First-principles data

| Formula | Symmetry | System | Method | Remark | Result |
|---|---|---|---|---|---|
| Al2AsSb | Pmn21 | -3% uniaxial strain along [010] | PBE+D3(BJ) | - | hole effective mass (harmonic mean over directions) 0.318 m0 |
| yttrium scandium nitride YSc2N3 | P21/m, no. 11 | - | GGA-PBE | - | heat of formation -1.81 eV per atom |
| Sc2Ge2Te5 | P-3m1, no. 164 | +2.25% shear, axes [1-100] and [0001] | rev-vdW-DF2 | - | mean nearest-neighbour distance 2.912 Å; shortest center-to-vertex distance in the Sc coordination polyhedron 2.841 Å; distance from scandium to the furthest atom in its first coordination sphere 3.082 Å |
| hafnium platinum sulfide HfPtS4 | - | 2D sheet | RPBE | - | calculated E_gap 0.99 eV |
| InAl3Sb2As2 | C2 | - | GGA-PBEsol | - | volumetric mass density 4.526 g/cc; mean nearest-neighbour distance 2.536 Å; a-axis length 13.35 Å; b lattice parameter 6.009 Å; length of lattice vector c 6.015 Å; β (conventional cell) 116.4 ° |
| cadmium zinc sulfide CdZn4S5 | R3m, no. 160 | - | GGA-PBE | - | a-axis length 3.907 Å; length of lattice vector c 48.32 Å; volumetric mass density 4.166 g/cc; mean nearest-neighbour distance 2.372 Å |
| Cs2LiBiBr6 | Fm-3m | - | SCAN | - | hole effective mass (harmonic mean over directions) 1.475 m0 |
| HfZrNi2Sn2 intermetallic | R3m, no. 160 | uniaxial strain ε = -1% along [0001] | LDA | - | average volume per atom 17.8 A^3/atom |
| tantalum vanadium nitride TaVN2 | Amm2, no. 38 | (001) in-plane biaxial strain of +0.8% | PET-OMat-S (machine-learned potential) | - | average volume per atom 10.0 A^3/atom |
| Fe2Co3Mn3 intermetallic | R-3m, no. 166 | - | SevenNet-0 (machine-learned potential) | - | softest optical mode frequency at q = 0 (negative if unstable) 72.57 cm⁻¹ |
| Zr2HfCN2 | P3m1, no. 156 | -3% equibiaxial strain in (11-20), other strain components zero | LAK | - | DOS near E_F (about ±0.2 eV) 0.256 states/eV per atom |
| strontium hafnium zirconium oxide Sr2HfZrO6 | P4/mbm, no. 127 | (001) in-plane biaxial strain of +2.4% | HSE06@PBE | - | calculated minimum vertical band gap 5.565 eV |
| Mg6S5Te | P3m1, no. 156 | - | GGA-PBEsol | - | B_0 53 GPa |
| BaFe8Cd3 intermetallic | I41/amd, no. 141 | - | GGA-PBE | - | heat of formation 0.34 eV per atom |
| Mg3ZnSi2O8 | R-3m | +1.6% biaxial strain in the (0001) plane | GGA-PBEsol | - | hole effective mass (harmonic mean over directions) 1.401 m0 |
| CdTeMoO6 | P-421m, no. 113 | (001) in-plane biaxial strain of +1.2% | PBE+D3(BJ) | - | lattice strain Δd/d_0 of the (001) planes -0.853 % |
| Ru2GeSi | P21 | - | GGA-PBEsol | - | a-axis length 4.755 Å; b lattice parameter 4.763 Å; length of lattice vector c 4.771 Å; volumetric mass density 9.311 g/cc; mean nearest-neighbour distance 2.412 Å; β (conventional cell) 90.95 ° |
| Pb2SnTiO6 | P4/mmm | - | mBJ | - | electron effective mass 0.36 m0 |
| orthorhombic tridymite (SiO2) | C2221, no. 20 | (001) in-plane biaxial strain of +2% | non-SCC DFTB (tight binding) | - | strain energy 2.655 meV atom⁻¹; mean in-plane stress (negative in compression) 1.542 GPa |
| barium strontium titanium oxide BaSrTi2O6 | Fm-3m, no. 225 | - | r²SCAN | doubtful | hole effective mass (harmonic mean over directions) 1.170 m0 |
| ZnZrH6 | R-3m | - | GGA-PBEsol | - | a-axis length 3.345 Å; length of lattice vector c 16.51 Å; volumetric mass density 5.064 g/cc; mean nearest-neighbour distance 1.874 Å; shortest center-to-vertex distance in the Zn coordination polyhedron 1.724 Å; distance from zinc to the furthest atom in its first coordination sphere 1.724 Å |
| rocksalt CaSe | - | +3.38% shear, axes [001] and [110] | MACE-MPA-0 (machine-learned potential) | - | strain energy 2.681 meV atom⁻¹; shearing stress 0.952 GPa |
| GaAlCo2Ag2O6 | Pmm2, no. 25 | (001) in-plane biaxial strain of +1.2% | GGA-PBE | not the ground state | average volume per atom 11.8 A^3/atom |
| calcium chromium oxide CaCrO4 | I41/amd, no. 141 | - | GGA-PBE | doubtful | hole effective mass (harmonic mean over directions) 4.973 m0 |
| SiGe | Cc | -1% biaxial strain in the (010) plane | CHGNet 0.3.0 (machine-learned potential) | - | strain energy 0.815 meV atom⁻¹; mean in-plane stress (negative in compression) -0.570 GPa |
| AgInCuSn intermetallic | Pm, no. 6 | uniaxial strain ε = -2% along [001] | GGA-PBEsol | - | a-axis length 5.568 Å; b lattice parameter 4.244 Å; length of lattice vector c 6.581 Å; volumetric mass density 8.651 g/cc; mean nearest-neighbour distance 2.697 Å; shortest center-to-vertex distance in the Ag coordination polyhedron 2.681 Å |
| Mo2W2Se5Te3 | P3m1, no. 156 | - | optB88-vdW | doubtful: it includes the strain energy of another functional's geometry | heat of formation -0.31 eV per atom |
| AgAl intermetallic | Fd-3m, no. 227 | - | GGA-PBEsol | - | volumetric mass density 6.706 g/cc; mean nearest-neighbour distance 2.789 Å; a-axis length 6.440 Å; average nearest-neighbor distance at the 8-coordinate Al site 2.789 Å |
| NbMo3 intermetallic | P2/m, no. 10 | - | AM05 | - | DOS near E_F (about ±0.2 eV) 0.489 states/eV per atom; Fermi velocity averaged over the Fermi surface 7.078 10⁵ m/s |
| vanadium tantalum carbide VTaC2 | R-3m, no. 166 | - | PW91 | - | DOS near E_F (about ±0.2 eV) 0.425 states/eV per atom; Fermi velocity averaged over the Fermi surface 4.730 10⁵ m/s |
| hafnium tin oxide HfSn3O8 | Pmmm, no. 47 | - | GGA-PBEsol | - | calculated E_gap 0.90 eV |
| indium gallium phosphide InGa2P3 | Imm2, no. 44 | - | GGA-PBEsol | - | softest optical mode frequency at q = 0 (negative if unstable) 76.14 cm⁻¹ |